(110) Zn2Au3Ti surface (P4/mmm, tetragonal), 6.5 Å film by PBEsol → net magnetic moment μ 0.00 μ_B/atom